r2SCAN+U gives the (112) facet of NiSeO4 (space group Cmcm) an ionization energy of 8.0 eV.
DFT-r2SCAN gives the (101) facet of mullite-type PbAlO(BO3) an ionization energy of 5.4 eV.